r²SCAN+rVV10 gives Cd$_2$AsCl$_2$ in No. 12 a magnetization M of 0.00 μB/atom.
r²SCAN+rVV10 predicts that sodium lithium aluminum fluoride (Na$_2$LiAlF$_6$) in No. 98 has a magnetization M of 0.00 μB/atom.
vdW-DF2 predicts that bromine chloride in No. 63 has a magnetization M of 0.00 μB/atom.
r²SCAN+rVV10 gives beryllium zinc hydride (BeZnH$_4$) in No. 20 a theoretical energy gap of 4.63 eV.
r2SCAN predicts that BaPtP in P63/mmc has a magnetization M of 0.00 μB/atom.
r2SCAN gives zeta-phase Ta$_4$C$_3$ an average volume per atom of 12.3 Å³ per atom.
r²SCAN, of the electrons alone, at long wavelengths gives La$_2$AsO$_4$(N$_3$) in No. 12 an optical birefringence of 0.175 and an optical refractive index of 1.880.
G0W0@r²SCAN gives Na$_2$(NO$_3$)Cl in No. 62 a theoretical difference between the direct and fundamental G0W0 band gaps without excitonic effects of 0.00 eV.
r2SCAN gives lithium calcium gold antimonide (LiCaAuSb) in No. 216 a formation energy per atom of -0.59 eV/atom.
r²SCAN+rVV10 predicts that Rb2NaGaSb2 in Ibam has a formation energy per atom of -0.57 eV/atom.
Boltzmann equation in PET-OMAD, on a structure that the potential relaxed and DFT didn't predicts that cesium titanium rhenium nitride (CsTiReN$_4$) in No. 173 (temperature: 300) has an average lattice thermal conductivity at room temperature from the Boltzmann transport equation with a machine-learned potential of 1.64 W/m·K, a κ$_L$ along the highest-κ$_L$ direction (BTE, MLIP, 300 K) of 2.05 W/m·K, a LTC in the most thermally resistive direction at room temperature from the phonon Boltzmann equation with MLIP force constants of 1.43 W/m·K, a κ$_{ph}$ anisotropy ratio (max/min, 300 K, MLFF + BTE) of 1.43, an orientation-averaged phonon thermal conductivity at room temperature excluding phonon-isotope scattering (BTE with MLIP force constants) of 1.68 W/m·K and an average phonon linewidth-to-frequency ratio at room temperature from the Boltzmann transport equation with a machine-learned interatomic potential of 4.9 %.
r²SCAN+rVV10 gives Rb2Pd3S4 in Fmmm an average volume per atom of 24.1 Å³ per atom.
r²SCAN+rVV10, with polar phonons by Feynman's polaron gives rubidium barium phosphide (RbBaP) in No. 62 an electron large-polaron effective mass of 0.338 m₀.
r2SCAN gives silver gold bromide (AgAuBr$_2$) in No. 5 a magnetization M of 0.00 μB/atom.
r2SCAN gives the Ir-Pt compound Ir$_2$Pt in No. 164 an average volume per atom of 14.6 Å³ per atom.
r²SCAN+D4 gives GaTeBr$_3$Cl$_4$ in No. 198 a formation energy per atom of -0.88 eV/atom.